## Mg/Sn co-substituted GaN in the layered hexagonal phase, kept flat, with cation-site fractions of 16.7% and 16.7%, respectively, zero pressure, one Ga₃₂Mg₈Sn₈N₄₈ SQS
DFT-LDA results
remark: not checked against measurements
a-axis lattice constant: 3.387 Å
unit-cell edge c: 4.620 Å

## Zn/Hf co-substituted Al₀.₇₅Sc₀.₂₅N in the layered hexagonal phase, kept flat, with cation-site fractions of 4.17% and 4.17%, respectively, zero pressure, one Al₃₂Sc₁₂Hf₂Zn₂N₄₈ SQS
DFT (r2SCAN) results
remark: not checked against measurements
a-axis lattice constant: 3.423 Å
unit-cell edge c: 4.302 Å

## Be/Hf co-substituted GaN in the layered hexagonal phase, kept flat, with cation-site fractions of 4.17% and 4.17%, respectively, zero pressure, one Ga₄₄Be₂Hf₂N₄₈ SQS
DFT (PBEsol) results
remark: not checked against measurements
a-axis lattice constant: 3.303 Å
unit-cell edge c: 4.739 Å

## perovskite BaTiO₃ with 4 K on the Ba site and 4 Ta on the Ti site in 8 formula units, single quasirandom supercell relaxed to zero stress, Cc, pseudocubic axes ordered a ≤ b ≤ c
DFT (PBEsol) results
remark: not checked against measurements
a-axis lattice constant: 3.985 Å
b lattice parameter: 4.006 Å
cell parameter along the c axis: 4.006 Å
unit-cell volume per formula unit (V/Z): 63.96 Å³
mean octahedron–anion–octahedron bond angle: 175.4 °
largest deviation of α, β or γ from 90°: 0.1 °

## SrZrO₃ in the perovskite structure with 1 Y and 1 F substituting for Zr and O, respectively, per 8 f.u., lowest-energy config. found, stress = 0, SG P1, pseudocubic a ≤ b ≤ c
DFT-LDA results
remark: not checked against measurements
a-axis lattice constant: 4.069 Å
b lattice parameter: 4.076 Å
cell parameter along the c axis: 4.077 Å
unit-cell volume per formula unit (V/Z): 67.61 Å³
mean octahedron–anion–octahedron bond angle: 152.7 °
largest deviation of α, β or γ from 90°: 0.7 °

## (100) TiO₂/SnO₂ SL (anatase), 3 and 1 cation planes in turn, stress-free, space group Pmma, the ideal anatase cell's axes
r2SCAN+rVV10 results
remark: not checked against measurements
a-axis lattice constant: 3.793 Å
b lattice parameter: 3.852 Å
cell parameter along the c axis: 9.786 Å
unit-cell volume per formula unit (V/Z): 35.74 Å³

## perovskite CaTiO₃:Zn (1 Zn_Ca per 8 f.u.), at zero stress, Pm phase, pseudocubic a ≤ b ≤ c
DFT (PBEsol) results
remark: not checked against measurements
a-axis lattice constant: 3.782 Å
b lattice parameter: 3.790 Å
cell parameter along the c axis: 3.841 Å
unit-cell volume per formula unit (V/Z): 55.03 Å³

## perovskite KTaO₃:Nb (1 Nb_Ta per 8 f.u.), stress-free R3m crystal, a ≤ b ≤ c along the pseudocubic cell edges
DFT (PBEsol) results
remark: not checked against measurements
a-axis lattice constant: 3.988 Å
b lattice parameter: 3.988 Å
cell parameter along the c axis: 3.988 Å
unit-cell volume per formula unit (V/Z): 63.42 Å³
mean octahedron–anion–octahedron bond angle: 178.2 °

## rutile cell of 8 TiO₂ formula units with 1 Ti replaced with Mg and 1 O atom removed, most stable configuration found, (110)-oriented film coherently strained on RuO₂, P1 symmetry, ideal rutile axes with a ≤ b
DFT-LDA results
remark: not checked against measurements; for one orientation of the dopants; the film keeps a shear from its dopants' order
a-axis lattice constant: 4.469 Å
b lattice parameter: 4.473 Å
cell parameter along the c axis: 3.078 Å

## Pca2_1 HfO₂:Mg with 3.12% Mg on the cation sublattice and 1.56% compensating plus 3.12% uncompensated V_O on the O sublattice, zero pressure, one Hf₃₁MgO₆₁ SQS
hybrid DFT (HSE06) results
remark: not checked against measurements
a-axis lattice constant: 5.236 Å
unit-cell parameter b: 5.027 Å
unit-cell edge c: 5.059 Å

## Li/Nb co-substituted GaN in the layered hexagonal phase, kept flat, with cation-site fractions of 16.7% and 16.7%, respectively, zero pressure, one Ga₃₂Li₈Nb₈N₄₈ SQS
DFT (r2SCAN) results
remark: not checked against measurements
a-axis lattice constant: 3.379 Å
unit-cell edge c: 4.623 Å

## Tb-substituted polar orthorhombic Hf₀.₅Zr₀.₅O₂ with Tb on 6.25% of cation sites and 1.56% of the O sites vacant to compensate it, zero pressure, one Hf₁₅Zr₁₅Tb₂O₆₃ SQS
DFT-LDA results
remark: not checked against measurements
a-axis lattice constant: 5.211 Å
unit-cell parameter b: 5.014 Å
unit-cell edge c: 5.044 Å

## SrZrO₃ perovskite (2 La_Sr + 1 Sr vacancy per 8 f.u.), Pm-symmetry configuration, lowest in energy of those found, stress σ = 0, pseudocubic directions with c ≥ b ≥ a
DFT (PBEsol) results
remark: not checked against measurements
a-axis lattice constant: 4.070 Å
b lattice parameter: 4.070 Å
cell parameter along the c axis: 4.098 Å
unit-cell volume per formula unit (V/Z): 67.89 Å³
mean octahedron–anion–octahedron bond angle: 154.6 °
largest deviation of α, β or γ from 90°: 0.5 °

## Pca2₁ Hf₀.₅Zr₀.₅O₂ with Ba on 6.25% and Nb on 12.5% of the cation sites, zero pressure, one Hf₁₃Zr₁₃Nb₄Ba₂O₆₄ SQS
hybrid DFT (HSE06) results
remark: not checked against measurements
a-axis lattice constant: 5.309 Å
unit-cell parameter b: 5.086 Å
unit-cell edge c: 5.102 Å

## layered hexagonal (held flat) AlN with Be on 16.7% of the cation sites and Sn on 16.7% of the cation sites, stress-free, one quasi-random Al32Be8Sn8N48 cell
DFT (r2SCAN) results
remark: not checked against measurements
a-axis lattice constant: 3.274 Å
unit-cell edge c: 4.451 Å

## anatase polymorph of TiO₂ doped substitutionally with 1 Dy (for Ti) and interstitially with 1 H per 16 formula units, lowest-energy config. found, stress = 0, SG Pm, ideal anatase axes a ≤ b
r2SCAN+rVV10 results
remark: not checked against measurements
a-axis lattice constant: 3.795 Å
b lattice parameter: 3.799 Å
cell parameter along the c axis: 9.723 Å
unit-cell volume per formula unit (V/Z): 35.04 Å³
largest deviation of α, β or γ from 90°: 0.4 °